Calculated properties

the cesium copper silver arsenide Cs4CuAgAs2 (No. 12) was studied in DD-r2SCANH, where its calculated band gap Eg equals 1.96 eV.